Simulation summary

ordered NiPtGe₀.₅Si₀.₅ in P4mm by DFT-r2SCAN -> electrons per atom (filled shells, Ni 3d) 8.9, band centre from the Fermi level (filled shells, Ni 3d) -2.53 eV, electrons per atom (filled shells, Pt 5d) 9.0, band centre from the Fermi level (filled shells, Pt 5d) -4.26 eV, electrons per atom (filled shells, Ge 4s) 1.4, band centre from the Fermi level (filled shells, Ge 4s) -10.44 eV
Na2PdH4 in I4/mmm by DFT-r2SCAN -> bulk over shear modulus 1.88, longitudinal sound speed 3.77 km/s, transverse sound speed 2.10 km/s, mean sound speed 2.34 km/s, Debye temperature 297 K, minimum lattice thermal conductivity 0.81 W/(m K)
Pu₃LiRb₄O₁₂ in I4/m by r2SCAN+U -> field gradient Vzz (Rb) 2.39 ×10²¹ V/m², field gradient's asymmetry (Rb) 0.43, quadrupole coupling size (Rb) 7.71 MHz, highest NQR line (Rb) 3.97 MHz, field gradient Vzz (Li) -0.026 ×10²¹ V/m², field gradient's asymmetry (Li) 0.00
Hf5TaRh4 in P4/mmm by DFT-r2SCAN -> width of hyperbolic range 0.00 eV, mean interband ε2 from 800 to 2500 nm 42